Calculated properties

| compound | symmetry | method | result |
|---|---|---|---|
| triclinic As4Cs6O28U5 | P-1 | HSE06 | calculated Eg (direct) 4.20 eV; calculated band-gap energy (incl. SOC) 3.82 eV; calculated min. direct gap (incl. SOC) 3.84 eV |
| triclinic CrMgO8P2Sr | P-1 | r²SCAN+U | calculated Eg (direct) 2.63 eV |
| GaTi4S8 | F-43m | HSE06 | calculated Eg (direct) 1.01 eV |
| FrBr | Fm-3m | r²SCAN+rVV10 | calculated Eg (direct) 4.41 eV; calculated band-gap energy (incl. SOC) 4.08 eV; calculated min. direct gap (incl. SOC) 4.21 eV |